First-principles data

compound, space group, method, result
La₂Pd₆SnB, R3̄m, r2SCAN, DOS(E_F) (with SOC) 0.68 per eV per atom
CsCuUS₄, P2₁/m, r2SCAN+rVV10, atomic volume 24 A^3/atom
Rb2CrSe3, Cmcm, HSE06, theoretical energy gap 0.0 eV
C12H12CdN12, P-1, r2SCAN+rVV10, H 1s orbital occupancy per atom 0.7; centroid of the occupied H 1s PDOS (E_VBM = 0) -5.52 eV